formula & space group & case & theory & remark & result & experiment \\
\hline
Ta$_2$NbIn$_2$Se$_6$ & R32 & (10$\bar{1}$1) surface plane, 15.2 Å film & r2SCAN & - & electron work function 4.28 eV & - \\
Ti$_3$FeIr$_2$ & P4/mmm & (101) surface plane, 11.2 Å film & PBEsol & - & electron work function 3.78 eV & - \\
B8 AlP & - & antimony substituting for phosphorus, 1 in 18 & PET-MAD-S 1.6 (machine-learned potential) & - & energy of substitution 1.42 eV & - \\
MgTi3C & Pm-3m & neutral C vacancy, 40-atom cell & OFR2 & - & D(E) averaged from about 0.4 eV below to about 0.4 eV above E$_F$ 0.753 states/eV per atom & - \\
W$_6$CoNi$_3$Al$_6$ & P$\bar{6}$ & - & SevenNet-0 (machine-learned potential) & - & atomic volume 14.5 A^3/atom & - \\
Cd3S2Se & Cc & (010) surface, 3.6 Å film & HSE06 & - & mean nearest-neighbour distance 2.483 Å; vertical distance between the film's topmost and bottommost nuclei 2.101 Å; shortest interatomic distance d$_{min}$ 2.461 Å & - \\
O1-NiO$_2$ & - & gallium substituting for nickel, 1 in 9 & r2SCAN+D3(BJ) & - & cell length a 2.797 Å; cell length c 4.328 Å; average of the 6 shortest interatomic distances from the doping site 1.950 Å; volumetric strain based on volume per atom 0.099 % & - \\
Fe2P-type Pt2Ge & P-62m & - & r2SCAN & - & cell length a 6.721 Å; cell length c 3.560 Å; ρ$_{calc}$ 16.55 g cm⁻³; mean nearest-neighbour distance 2.482 Å; average bond length from Pt to its 10 closest atoms 2.775 Å & a = 6.67, c = 3.52 Å (C22) \\
Ga$_5$N$_2$PAs$_2$ & R3m & tellurium substituting for arsenic (site 2 of 2), 1 in 8 & r2SCAN+rVV10+SOC & doubtful & energy of substitution 1.03 eV & - \\
VPd & P4/nmm & - & r2SCAN & - & atomic volume 14.2 A^3/atom & - \\
Ga5AlAs2Sb4 & Pm & Hg substituting for Al, 1 in 4 & mBEEF & doubtful: it includes the strain energy of another functional's geometry & energy of substitution 1.28 eV & - \\
Ti$_5$SeS$_3$ & Cm & - & PET-OMAD-S (machine-learned potential) & - & Voigt–Reuss–Hill shear modulus 55.67 GPa; polycrystalline Young's modulus (Hill) 139.8 GPa; maximum phonon frequency at Γ (simulation cell) 383.9 1/cm; mixing energy relative to Ti$_5$Se$_4$ and Ti$_5$S$_4$ in the I4/m structure 1.912 meV atom⁻¹; VRH Poisson's ratio 0.255; longitudinal wave speed c$_L$ in a polycrystal 6.013 km/s & - \\
SrS$_2$ & C2/c & neutral sulfur interstitial, 24-atom cell & r2SCAN & - & greatest distance moved by any host atom 0.478 Å & - \\
La$_8$AgGa$_2$ & P$\bar{1}$ & neutral gallium interstitial, 33-atom cell & PBEsol & doubtful: the average over energy may be far from the value at the Fermi level itself, and can even change the other way & D(E) averaged from about 0.4 eV below to about 0.4 eV above E$_F$ 1.098 states/eV per atom & - \\
AgAu$_3$Cd$_2$O$_8$ & P$\bar{1}$ & - & MACE-MPA-0 (machine-learned potential) & - & atomic volume 13.3 A^3/atom & - \\
V$_2$CuAl & P4/mmm & nickel substituting for copper, 1 in 8 & BEEF-vdW & - & D(E) averaged from about 0.4 eV below to about 0.4 eV above E$_F$ 0.918 states/eV per atom & - \\
NbRhAu & I4mm & (100) surface plane, 8.4 Å film & r2SCAN+D3(BJ) & - & electron work function 4.37 eV & - \\
IrCo$_4$Cu$_3$Al$_8$ & Pmm2 & palladium substituting for copper (next to 8 Al, 5 Cu and 1 Ir), 1 in 6 & LDA & doubtful: it includes the strain energy of another functional's geometry & energy of substitution -1.37 eV & - \\
α-SnS & Pnma & - & SCAN+rVV10 & - & calculated widest gap in the density of states around E$_F$ 1.114 eV; calculated energy gap between occupied and unoccupied states 1.114 eV & band gap 1.08 eV (300 K, optical absorption) \\
PtPd$_5$GeSi$_2$ & Amm2 & (010) surface plane, 22.3 Å film & r2SCAN+SOC & - & D(E) averaged from about 0.2 eV below to about 0.2 eV above E$_F$ 0.207 states/eV per atom & - \\
Mn$_3$PtN & P$\bar{4}$m2 & neutral manganese vacancy defect (site 1 of 2), 40-atom cell & r2SCAN+rVV10 & - & D(E) averaged from about 0.4 eV below to about 0.4 eV above E$_F$ 0.418 states/eV per atom; spin polarization near the Fermi level -0.64 %; net spin magnetization integrated over the cell 5.25 μ_B; largest atomic spin magnetic moment 3.493 μ_B & - \\
Ga$_2$SiO$_5$ & Cmcm & - & r2SCAN & - & ρ$_{calc}$ 5.134 g cm⁻³; mean nearest-neighbour distance 1.805 Å; cell length a 3.554 Å; b-axis length 9.661 Å; cell length c 9.325 Å; average bond length from Ga to its 6 closest atoms 2.018 Å & - \\
ordered Hg$_{0.2}$Zn$_{0.8}$S$_{0.8}$Se$_{0.2}$ & Imm2 & (100) surface plane, 3.9 Å film & r2SCAN & - & E$_{surf}$ 0.35 J m⁻² & - \\
ordered Cd$_{0.4}$Hg$_{0.2}$Zn$_{0.4}$Se & R3m & (11$\bar{2}$0) surface plane, 4.2 Å film & PBEsol & - & ionization potential (IP) 5.69 eV & - \\